RPBE gives an O vacancy near the interface of amorphous SiO2 on β-Ga2O3(-201) (6.1 Å into the β-Ga2O3 from interface 1, total charge 0, reaction: the O vacancy + H2 → 2 H on its cations) (remark: one path at one site in one model; the H2 is bound to the site; not checked against measurements) a TS energy referenced to the separated reactants, neutral site and gas-phase H<sub>2</sub> of 2.30 eV and a relative energy of the final state (zero: separated neutral site and H<sub>2</sub> gas molecule) of 1.13 eV.

HSE06 hybrid DFT predicts that a regular Si–N bond in the interfacial region of Si<sub>3</sub>N<sub>4</sub> on Si(001) (1.7 Å into the amorphous Si3N4 from interface 2, total charge 0, reaction: among the atoms of Si-N + H2, a step that breaks H-H and forms Si-H and N-H) (remark: one path at one site in one model; a more direct path may be much lower; not checked against measurements) has a TS energy referenced to the separated reactants, neutral site and gas-phase H<sub>2</sub> of 3.26 eV.

r2SCAN meta-GGA predicts that an interface-adjacent O vacancy for o-Hf<sub>0.5</sub>Zr<sub>0.5</sub>O<sub>2</sub>(100) on a-Al<sub>2</sub>O<sub>3</sub> (1.3 Å into the amorphous Al2O3 from interface 1, total charge 0, reaction: the O vacancy + H2 → 2 H on its cations) (remark: one path at one site in one model; the H2 is bound to the site; not checked against measurements) has a TS energy referenced to the separated reactants, neutral site and gas-phase H<sub>2</sub> of 1.53 eV and a relative energy of the final state (zero: separated neutral site and H<sub>2</sub> gas molecule) of -0.64 eV.

r²SCAN+rVV10 gives O vacancy near the amorphous Y<sub>2</sub>O<sub>3</sub>/amorphous SiO<sub>2</sub> interface (0.7 Å into the amorphous Y2O3 from interface 1, total charge 0, reaction: the O vacancy + H2 → 2 H on its cations) (remark: one path at one site in one model; the H2 is bound to the site; not checked against measurements) a TS energy referenced to the separated reactants, neutral site and gas-phase H<sub>2</sub> of 0.72 eV and a relative energy of the final state (zero: separated neutral site and H<sub>2</sub> gas molecule) of -0.50 eV.

HISS gives an O vacancy near the interface of monoclinic HfO2(001) on amorphous SiO2 (0.5 Å into the monoclinic HfO2 from interface 2, total charge 0, reaction: the O vacancy + H2 → 2 H on its cations) (remark: one path at one site in one model; not checked against measurements) a TS energy referenced to the separated reactants, neutral site and gas-phase H<sub>2</sub> of 1.49 eV and a relative energy of the final state (zero: separated neutral site and H<sub>2</sub> gas molecule) of -1.10 eV.